First-principles data

Task: estimate the r²SCAN-D4//ωB97X-D3(BJ) result for the gas-phase DEA reaction MoO2I2 + e⁻ → MoOI2 + O⁻ (remark: not checked against measurements).
Answer: 0 K thermochemical threshold energy 4.85 eV

Q: What does LAK ΔSCF on r²SCAN geometries give for a Ga atom (with a share of the trapped electrons; neighbours O at 1.88, 1.88 and 1.94 Å; nearest metal Ga at 2.46 Å; 1.31 Å from the defect) at an O vacancy holding one H (charge -1; as H on metal; the missing O was bonded to 3 Ga; nearest metals Ga at 1.3 Å, Ga at 1.8 Å, Ga at 2.5 Å, Ga at 3.0 Å and Ga at 3.1 Å) in amorphous Ga2O3 (a-Ga2O3) (remark: not checked against measurements; a learned potential made the glass; metals trap two of the electrons, and in HSE06 such forms are almost never as stable as charge +1; without the cell's charged background, about 0.2 eV higher per unit of positive charge)?
A: The Ga 2p core-level binding energy shift relative to the Ga average in the defect-free film is -0.11 eV.